Task: estimate the PBEsol result for a neutral vacancy on the Se sublattice (VSe) in Ag2InGaSe4 [I-4] (32-atom host supercell).
Answer: mean radial displacement of the defect's first coordination shell (positive outward) 0.139 Å and maximum host-atom displacement 0.877 Å

Q: What does PBEsol give for the (010) surface of SnSiO4 [Cmmm] (12.9 Å film)?
A: The surface energy is 1.24 J/m2.

Q: What does SevenNet-0 (machine-learned potential) give for GeSiN2O [P21]?
A: The volume is 13.2 Å3/atom.

Task: estimate the PBE+D4 result for orthorhombic CsAgCl2 (remark: doubtful: it includes the strain energy of another functional's geometry).
Answer: formation energy -1.29 eV/atom

Q: What does PBE give for NbWSi4(010) [Cmmm] (8.0 Å thick film)?
A: The electronic density of states near the Fermi level (within about 0.2 eV) is 0.430 states/eV per atom.

Task: estimate the PBE result for RuCoNi3Al5 [Amm2].
Answer: net magnetic moment μ 0.09 Bohr magnetons per atom

Q: What does r2SCAN give for anti-CdCl2-type Cs2O(11-20) (10.3 Å thick film)?
A: The valence band maximum below the vacuum level is 2.16 eV.

Task: estimate the PBEsol result for LiAsSe2(010) [Cc] (10.8 Å thick film).
Answer: valence band maximum below the vacuum level 5.21 eV